Compound & Space group & Method & Theoretical band-gap energy [eV] \\
\hline
MgB4 & Pnma & HSE & 0.7 \\